First-principles data

Q: What does DFT (r2SCAN) give for an O atom (bonded to 3 In and 1 Zn; 2.56 Å from the defect) at an O vacancy (charge 0; the missing O was bonded to 1 In, 1 Ga and 2 Zn; nearest metals Zn at 1.7 Å, Zn at 1.7 Å, Ga at 1.7 Å, In at 2.4 Å and In at 3.4 Å) in amorphous InGaZnO4 (cooled at 270 K/ps) (remark: not checked against measurements; a learned potential made the glass; includes a lasting rearrangement of the glass; with the core hole its sign may differ)?
A: The initial-state O 1s binding-energy shift (relative to its element's mean in the defect-free film) is 0.03 eV and the initial-state O 1s binding-energy shift (relative to the same atom without the defect) is -0.19 eV.